DFT results

compound & symmetry & system & theory & remark & result \\
\hline
KAg2As & I41/amd, tetragonal & - & HSE06+D3 & - & net moment 0.00 μB per atom \\
PbFe2O4 & Ama2, orthorhombic & - & r2SCAN+U & - & shear modulus 24 GPa; Young's modulus 64 GPa \\
PtPHS & Pc, monoclinic & (110) facet & r²SCAN & may be polar & surface energy 0.70 J/m² \\
Sn3SeS2 & Pnma, orthorhombic & - & r2SCAN+rVV10 & - & net moment 0.00 μB per atom \\
Ti3VMoC5 & R3m & - & r2SCAN with the coupling to phonons & - & Sommerfeld coefficient γ in r2SCAN 11.90 mJ/(mol K²) \\
CsRbAgTaTe4 & P-1, triclinic & - & r2SCAN+rVV10 & - & shear modulus 8 GPa; Young's modulus 20 GPa \\
Ta13Nb2 & P42/mnm, tetragonal & (111) facet & r²SCAN & - & surface energy 2.76 J/m² \\
Cu11Zn3GeS15 & Cm, monoclinic & - & r2SCAN, for the best-conducting or the mean polarisation & - & energy of the lowest plasmon for the best-conducting or the mean polarisation 2.06 eV \\